Within HISS, interstitial H near the interface of Al2O3 on As-terminated GaAs(001) (2.4 Å into the GaAs from interface 2, the lower As-terminated (001) face of GaAs against Al2O3, bonded to 1 As at charge +1, bonded to 1 Ga at charge -1) (remark: one site in one model; its depth differs with its charge; the same calculation in HSE06 missed its lab check) is found to have a +1/-1 trap level above the GaAs valence band edge of 1.33 eV.
Within r²SCAN+rVV10, the etch step Cl(g) → Cl (on its neighbour Si), with the surface's Si-Si parted (the first reaction of Cl• near the C-Si back bond of (*Si)2CCl2; once the site has reacted with 1 Cl2; C in place of the reacting Si atom) on Si(100)-(2×1), with one Cl on each dimer atom (1.18 nm² cell) (remark: includes the strain of a crowded layer; the path was followed in a higher electronic state) is found to have a Si-Cl distance of the newly formed bond in the product of 2.11 angstrom.
Within r²SCAN+rVV10, Ta(NMe2)5 adsorbed on bare GaN(10-10) (intact molecule, surface coverage 0.55 nm^-2) (remark: at best metastable, as a reacted form is lower in r2SCAN+rVV10) is found to have a Q_Bader(adsorbate), net of 0.13 e and a shift in the local vacuum level above the surface upon adsorption of -1.13 eV.
Within transition-state theory on RPBE//r²SCAN+rVV10, the reaction WF4* → WF3* + F* (further dissociation; following WF6 → WF5* + F* and then WF5* → WF4* + F*; the grafted W is bonded to five Co of the surface) on bare Co(0001) (0.84 nm² cell) (remark: not checked against measurements; a higher saddle may lie on the way) is found to have a log10 of k in 1/s for the activated step at a temperature of 100 °C of -0.5, a log10 of k in 1/s for the activated step at a temperature of 200 °C of 2.5, a log10 of k in 1/s for the activated step at a temperature of 300 °C of 4.4 and a log10 of k in 1/s for the activated step at a temperature of 400 °C of 5.8.
The reaction H2O(g) + H* → OH* + H2(g) (exchange with a surface group; the molecule's H atom bonds to the surface group's H atom, and the rest of the molecule stays on the surface) at a surface Al atom on AlN (10-10) surface, otherwise clean (cell cross-section 1.23 nm² parallel to the surface) was studied in RPBE//r²SCAN+rVV10 (remark: not checked against measurements), where its ΔE_ads before reaction (negative if bound) equals -1.02 eV, its overall reaction energy, from separated reactants to separated products equals -0.93 eV, its reaction energy excluding product desorption (separated reactants to adsorbed products) equals -0.96 eV and its desorption energy of the volatile product equals 0.03 eV.
Within r²SCAN+rVV10, layered hexagonal Al0.67Sc0.33N (flatness imposed) with an P content of 2.08% on the anion sublattice (unstressed, disorder represented by a single Al32Sc16PN47 quasirandom cell) is found to have a Bader charge of Al (average) of 2.51 e, a Bader charge of Sc (average) of 1.88 e, a Bader charge of N (average) of -2.30 e and a Bader charge of P (average) of -2.18 e.
Within HSE06 ΔSCF on r²SCAN geometries, Ti-site Sc in tetragonal SrTiO3 (charge -1, atom: Sr with 12 O at 2.59 to 2.95 Å, 3.4 Å from the defect) (remark: such values missed their lab check, which had only other elements) is found to have a Sr 3d binding energy shift with respect to the pristine bulk of 0.04 eV.
P in an interstitial position in zinc-blende Ge0.5Si0.5 (ordered approximant, net defect charge +1 e) was studied in r²SCAN + T-matrix (remark: not checked against measurements; the real, disordered material conducts heat much less well; rough, as an atom is too loosely held to be harmonic), where its lowest resonance frequency of phonon scattering from scattering phase shifts, sharp and broad resonances alike equals 1.5 THz.